{"compound": "Zn2SnO4 (P4122) with Zr on 12.5% of the Zn sites (3.1×10²¹ cm⁻³)", "system": "periodic array of neutral dopants, site beside 4 O, at the undoped r2SCAN lattice, site symmetry 1, no spin-orbit coupling", "method": "HSE06 on r²SCAN geometries", "remark": "not checked against measurements; the host is distorted throughout the cell; another form is close in energy, and other methods may prefer it", "energy separation of filled and empty bands in the doped crystal at the calculated k-points [eV]": 2.086}
{"compound": "Cl-doped 2H-WS2 (P63/mmc) with 1.56% of S sites substituted (5.7×10²⁰ cm⁻³)", "system": "bulk layered crystal, periodic neutral dopants, undoped r2SCAN+rVV10 lattice, site symmetry m, no SOC", "method": "r²SCAN on r²SCAN+rVV10 geometries", "remark": "not checked against measurements; another form is close in energy, and other methods may prefer it; other states lie between the host-like edges", "energy separation of filled and empty bands in the doped crystal at the calculated k-points [eV]": 0.302}
{"compound": "molybdenum-doped α-Ga2O3 (R-3c), 3.12% Ga-site substitution, 1.3×10²¹ cm⁻³", "system": "periodically repeated neutral dopants, lattice constants fixed at the undoped r2SCAN values, no SOC", "method": "r²SCAN", "remark": "not checked against measurements; other states lie between the host-like edges", "energy separation of filled and empty bands in the doped crystal at the calculated k-points [eV]": 0.753}
{"compound": "Br-doped 2H-MoS2 (P63/mmc) with 1% of S sites substituted (3.7×10²⁰ cm⁻³)", "system": "bulk layered crystal, periodic neutral dopants, undoped r2SCAN+rVV10 lattice, site symmetry m, no SOC", "method": "r²SCAN on r²SCAN+rVV10 geometries", "remark": "not checked against measurements; another form is close in energy, and other methods may prefer it; other states lie between the host-like edges", "energy separation of filled and empty bands in the doped crystal at the calculated k-points [eV]": 0.225}
{"compound": "Cl-doped InP (F-43m, 6.1×10²⁰ cm⁻³, 3.12% of P sites substituted)", "system": "periodic array of neutral dopants, at the undoped r2SCAN+rVV10 lattice, site symmetry m, no spin-orbit coupling", "method": "r²SCAN", "remark": "not checked against measurements; the host is distorted throughout the cell; other states lie between the host-like edges", "energy separation of filled and empty bands in the doped crystal at the calculated k-points [eV]": 0.960}
{"compound": "Mg-substituted 3C-SiC (F-43m, 1.56% of the C sublattice, dopant concentration 7.6×10²⁰ cm⁻³)", "system": "neutral impurities periodically arranged on sites of 3m symmetry, undoped crystal's r2SCAN cell dimensions, no spin-orbit interaction", "method": "LAK on r²SCAN geometries", "remark": "not checked against measurements; another form is close in energy, and other methods may prefer it; other states lie between the host-like edges", "energy separation of filled and empty bands in the doped crystal at the calculated k-points [eV]": 0.532}